HSE06 hybrid DFT gives the complex formed by an O-on-N substitution and a N self-interstitial in wurtzite AlN (space group P6₃mc, hexagonal) (charge-state-specific ground-state geometry) (remark: not checked against measurements) a relaxation volume (charge 0) of 9.3 Å³, a slope of the formation energy with tensile biaxial strain in the (001) plane (charge 0) of -95 meV/%, a slope of the formation energy with tensile strain under uniaxial stress along [100] (charge 0, minimum over orientations) of -49 meV/% and a slope of the formation energy with tensile strain under uniaxial stress along [100] (charge 0, maximum over orientations) of -3 meV/%.

HSEsol predicts that the complex formed by a C-on-Si substitution and an interstitial Cu atom in low quartz (SiO₂) (charge-state-specific ground-state geometry) (remark: not checked against measurements) has a relaxation volume (charge 0) of 28.4 Å³.

RPBE predicts that Sb on Pt's site in Pt (space group Fm-3m) (remark: the same calculation in PBEsol missed its lab check) has a relaxation volume of 5.0 Å³, a slope of the formation energy with tensile biaxial strain in the (111) plane of -54 meV/% and a slope of the formation energy with tensile strain under uniaxial stress along [100] of -12 meV/%.

r2SCAN meta-GGA predicts that an interstitial Ni atom in wurtzite GaN (space group P6₃mc, hexagonal) (most stable configuration on the diffusion path) (remark: not checked against measurements) has a relaxation volume (charge 0) of 13.1 Å³.

RPBE gives a Zn-on-Ti substitution in C54 TiSi₂ (remark: not checked against measurements) a relaxation volume of 2.6 Å³, a slope of the formation energy with tensile biaxial strain in the (001) plane of -10 meV/% and a slope of the formation energy with tensile strain under uniaxial stress along [100] of 21 meV/%.

HSE06 hybrid DFT gives an O vacancy in m-ZrO₂ (charge-state-specific ground-state geometry) (remark: not checked against measurements) a relaxation volume (charge 0) of -0.7 Å³, a slope of the formation energy with tensile biaxial strain in the (001) plane (charge 0) of -7 meV/% and a slope of the formation energy with tensile strain under uniaxial stress along [100] (charge 0) of -3 meV/%.

HSE06 hybrid DFT predicts that a Ga vacancy in zinc-blende GaAs (charge-state-specific ground-state geometry) has a relaxation volume (charge -2, Fermi level at the valence band top) of -13.1 Å³, a relaxation volume (charge -2, Fermi level at the conduction band bottom) of -50.6 Å³, a slope of the formation energy with tensile biaxial strain in the (001) plane (charge -2, Fermi level at the valence band top) of 68 meV/%, a slope of the formation energy with tensile strain under uniaxial stress along [110] (charge -2, Fermi level at the valence band top, minimum over orientations) of 14 meV/% and a slope of the formation energy with tensile strain under uniaxial stress along [110] (charge -2, Fermi level at the valence band top, maximum over orientations) of 52 meV/%.

DFT (PBEsol) predicts that Pt on a lattice site in Ni (space group Fm3̄m, cubic) (remark: the same calculation in RPBE missed its lab check) has a relaxation volume of 5.6 Å³, a slope of the formation energy with tensile biaxial strain in the (111) plane of -112 meV/% and a slope of the formation energy with tensile strain under uniaxial stress along [100] of -22 meV/%.

r2SCAN meta-GGA predicts that the complex formed by a C-on-O substitution and an O vacancy in wurtzite BeO (most stable configuration on the diffusion path) (remark: a rival form or path lies close; not checked against measurements) has a relaxation volume (charge 0) of 9.6 Å³.

r2SCAN meta-GGA gives a Sn-on-Hf substitution in zircon-type HfSiO₄ (charge-state-specific ground-state geometry) (remark: not checked against measurements) a relaxation volume (charge 0) of -1.0 Å³, a slope of the formation energy with tensile biaxial strain in the (001) plane (charge 0) of 50 meV/% and a slope of the formation energy with tensile strain under uniaxial stress along [100] (charge 0) of 24 meV/%.

DD-r²SCAN gives B on Si's site next to interstitial H in Si2N2O (space group Cmc21) (in its lowest form at each charge) (remark: not checked against measurements) a relaxation volume (charge 0) of -2.9 Å³, a slope of the formation energy with tensile biaxial strain in the (001) plane (charge 0) of -38 meV/% and a slope of the formation energy with tensile strain under uniaxial stress along [100] (charge 0) of -76 meV/%.

r2SCAN meta-GGA predicts that interstitial N in Mo (space group Im-3m) has a relaxation volume (216-site supercell) of 8.1 Å³, a distance from the defect atom to the nearest Mo atom of 1.94 Å and a Bader charge of the N defect atom of -1.55 e.

r2SCAN meta-GGA gives off-center Cl on Si's site in CaSi (space group Cmcm) a relaxation volume (192-site supercell) of 12.4 Å³, a distance from the defect atom to the nearest Ca atom of 2.55 Å, a displacement of the Cl defect atom from the center of its site of 0.95 Å and a Bader charge of the Cl defect atom of -0.94 e.

r2SCAN meta-GGA predicts that the complex formed by an O vacancy and a Sn vacancy in tetragonal rutile SnO₂ (charge-state-specific ground-state geometry) (remark: not checked against measurements) has a relaxation volume (charge -1, Fermi level at the valence band top) of 5.6 Å³ and a relaxation volume (charge -1, Fermi level at the conduction band bottom) of -3.0 Å³.

r2SCAN meta-GGA predicts that the complex formed by a F-on-O substitution and an Al vacancy in sapphire (Al₂O₃) (charge-state-specific ground-state geometry) (remark: not checked against measurements) has a relaxation volume (charge 0) of 2.8 Å³.

r2SCAN meta-GGA gives an Al self-interstitial in HfAl (space group Cmcm, orthorhombic) (most favourable hollow-site position identified, excluding dumbbell configurations) a relaxation volume (96-site supercell) of 20.2 Å³.

DFT (PBEsol) gives an interstitial Zn atom in 4H-SiC (most stable configuration on the diffusion path) (remark: a rival form or path lies close; not checked against measurements) a relaxation volume (charge 0) of 15.0 Å³.

HSE06 hybrid DFT gives the complex formed by a C-on-N substitution and a B vacancy in zinc-blende BN (charge-state-specific ground-state geometry) (remark: not checked against measurements) a relaxation volume (charge -2, Fermi level at the valence band top) of 3.2 Å³, a relaxation volume (charge -2, Fermi level at the conduction band bottom) of 2.2 Å³, a slope of the formation energy with tensile biaxial strain in the (001) plane (charge -2, Fermi level at the valence band top) of -127 meV/%, a slope of the formation energy with tensile strain under uniaxial stress along [110] (charge -2, Fermi level at the valence band top, minimum over orientations) of -132 meV/% and a slope of the formation energy with tensile strain under uniaxial stress along [110] (charge -2, Fermi level at the valence band top, maximum over orientations) of 4 meV/%.

HSE06 hybrid DFT gives a vacancy of Si next to interstitial O in diamond cubic Si (space group Fd-3m) (in its lowest form at each charge) a relaxation volume (charge -1, Fermi level at the valence band top) of -11.7 Å³, a relaxation volume (charge -1, Fermi level at the conduction band bottom) of -8.8 Å³, a slope of the formation energy with tensile biaxial strain in the (001) plane (charge -1, Fermi level at the valence band top, minimum over orientations) of 17 meV/%, a slope of the formation energy with tensile biaxial strain in the (001) plane (charge -1, Fermi level at the valence band top, maximum over orientations) of 235 meV/%, a slope of the formation energy with tensile strain under uniaxial stress along [110] (charge -1, Fermi level at the valence band top, minimum over orientations) of 8 meV/% and a slope of the formation energy with tensile strain under uniaxial stress along [110] (charge -1, Fermi level at the valence band top, maximum over orientations) of 168 meV/%.

DFT (PBEsol) gives the complex formed by Si on a lattice site and a single vacancy in alpha-Co (most stable configuration on the diffusion path) (remark: a rival form or path lies close; the same calculation in RPBE missed its lab check) a relaxation volume of -4.0 Å³.

DD-r²SCAN gives the complex formed by a N-on-O substitution and a Sn-on-Ga substitution in InGaZnO₄ (space group P2/m, monoclinic) (cations ordered, energetically most favourable configuration at each charge) (remark: not checked against measurements) a relaxation volume (charge +1, Fermi level at the valence band top) of 11.6 Å³ and a relaxation volume (charge +1, Fermi level at the conduction band bottom) of 15.2 Å³.

r2SCAN meta-GGA predicts that a B-on-Ni substitution in NiSi₂ (space group Fm3̄m, cubic) (remark: the real crystal may never be dilute in its defects) has a relaxation volume (192-site supercell) of -0.7 Å³, a distance from the defect atom to the nearest Si atom of 2.29 Å and a Bader charge of the B defect atom of -1.00 e.

r2SCAN meta-GGA gives a Zr vacancy in Al₃Zr (space group Pm3̄m, cubic) a relaxation volume (216-site supercell) of -7.3 Å³ and a distance from the vacant site to the nearest Al atom of 2.81 Å.

r2SCAN meta-GGA predicts that a vacancy of Zn next to interstitial H in wurtzite ZnO (space group P63mc) (in its lowest form at each charge) (remark: not checked against measurements) has a relaxation volume (charge -1, Fermi level at the valence band top) of -1.9 Å³, a relaxation volume (charge -1, Fermi level at the conduction band bottom) of -3.6 Å³, a slope of the formation energy with tensile biaxial strain in the (001) plane (charge -1, Fermi level at the valence band top) of 30 meV/%, a slope of the formation energy with tensile strain under uniaxial stress along [100] (charge -1, Fermi level at the valence band top, minimum over orientations) of 1 meV/% and a slope of the formation energy with tensile strain under uniaxial stress along [100] (charge -1, Fermi level at the valence band top, maximum over orientations) of 11 meV/%.

r2SCAN meta-GGA predicts that an interstitial Al atom in o-HfO₂ (space group Pca2₁, orthorhombic) (most stable configuration on the diffusion path) (remark: energies and stresses disagree on it; not checked against measurements) has a relaxation volume (charge +1, Fermi level at the valence band top) of 11.1 Å³ and a relaxation volume (charge +1, Fermi level at the conduction band bottom) of 12.9 Å³.

DD-r²SCAN predicts that the complex formed by an interstitial F atom and an interstitial H atom in bixbyite In₂O₃ (charge-state-specific ground-state geometry) (remark: not checked against measurements) has a relaxation volume (charge +1, Fermi level at the valence band top) of 10.8 Å³ and a relaxation volume (charge +1, Fermi level at the conduction band bottom) of 16.5 Å³.

HSE06 hybrid DFT gives the complex formed by a Ca vacancy and an interstitial H atom in fluorite CaF₂ (charge-state-specific ground-state geometry) (remark: not checked against measurements) a relaxation volume (charge 0) of 5.8 Å³.

DFT (PBEsol) gives Ta on Ru's site next to a vacancy of Ru in hcp Ru (space group P63/mmc) (in the lowest form on its migration path) (remark: a rival form or path lies close; this method missed its lab check) a relaxation volume of -0.3 Å³.

DD-r²SCAN predicts that Pt on Si's site in beta-Si3N4 (space group P63/m) (in its lowest form at each charge) (remark: not checked against measurements) has a relaxation volume (charge 0) of 5.7 Å³, a slope of the formation energy with tensile biaxial strain in the (001) plane (charge 0) of -178 meV/%, a slope of the formation energy with tensile strain under uniaxial stress along [100] (charge 0, minimum over orientations) of -244 meV/% and a slope of the formation energy with tensile strain under uniaxial stress along [100] (charge 0, maximum over orientations) of 60 meV/%.

r2SCAN meta-GGA gives a Mo-on-Ge substitution in rutile GeO₂ (charge-state-specific ground-state geometry) (remark: not checked against measurements) a relaxation volume (charge 0) of 6.8 Å³.

r2SCAN meta-GGA predicts that a Li-on-Ga substitution in zinc-blende GaP (space group F4̄3m, cubic) (charge-state-specific ground-state geometry) (remark: not checked against measurements) has a relaxation volume (charge -2, Fermi level at the valence band top) of 0.1 Å³, a relaxation volume (charge -2, Fermi level at the conduction band bottom) of 6.2 Å³, a slope of the formation energy with tensile biaxial strain in the (001) plane (charge -2, Fermi level at the valence band top) of 0 meV/% and a slope of the formation energy with tensile strain under uniaxial stress along [110] (charge -2, Fermi level at the valence band top) of 0 meV/%.

r2SCAN meta-GGA predicts that Au on a lattice site in fcc Al (remark: the same calculation in PBEsol missed its lab check) has a relaxation volume of 0.4 Å³, a slope of the formation energy with tensile biaxial strain in the (111) plane of -3 meV/% and a slope of the formation energy with tensile strain under uniaxial stress along [100] of -1 meV/%.